We ran r2SCAN meta-GGA on Sc2Zr3N4 (P-3m1) (remark: the magnetic order is undecided) and found that its magnetic moment per atom is 0.05 Bohr magnetons per atom.

We ran r2SCAN meta-GGA on cotunnite-type titanium dioxide and found that its high-frequency dielectric constant ε∞ (r2SCAN) is 8.66. As measured, TiO2 (rutile, P42/mnm) has an electronic permittivity of 7.37 (weighted mean over directions).

We ran r2SCAN meta-GGA on HfTiZnN (P63mc) and found that its E_f is -1.06 eV/atom.

When ordered Cd₀.₂₅Zn₀.₇₅Se (No. 121) is calculated with r2SCAN meta-GGA, the magnetic moment per atom is 0.00 Bohr magnetons per atom.

When ordered Mg₀.₁₂₅Zn₀.₈₇₅O (No. 156) is calculated with r2SCAN meta-GGA, the E_f is -1.79 eV/atom.

When the (10-12) surface of Sc3Ru2Au (P-3m1) is calculated with r2SCAN meta-GGA, the surface energy γ is 1.84 J m⁻².

When Al₃CuP₂Te₂ (No. 115) is calculated with PBEsol, with HSE06's band energies (remark: not converged), the momentum scattering time of holes is 85 fs, the hole mobility along the highest-mobility axis (full matrix elements) is 300 cm² V⁻¹ s⁻¹ and the hole weighted mobility μw (mobility × DOS mass^(3/2)) is 97 cm² V⁻¹ s⁻¹.

When Ca6Sn2NF (Fm-3m) (temperature: 600, bands: hse06, carriers: holes, doping: 19) is calculated with AMSET without the carriers' screening of phonons (r2SCAN's bands fitted to HSE06's, with spin-orbit coupling), the AMSET-calculated hole mobility μh at 600 K is 126 cm² V⁻¹ s⁻¹, the AMSET hole mobility along the second-best axis at 600 K is 126 cm² V⁻¹ s⁻¹, the POP share of the total hole scattering rate at 600 K (pure crystal) is 98 %, the inverse hole lifetime due to polar phonons in the impurity-free crystal at 600 K is 69.9 per ps, the AMSET carrier mobility at a p-type doping level of 10¹⁹ cm⁻³ and T = 600 K is 106 cm² V⁻¹ s⁻¹ and the AMSET-predicted p-type electrical conductivity at a carrier density of 10¹⁹ cm⁻³ and T = 600 K is 170 S/cm.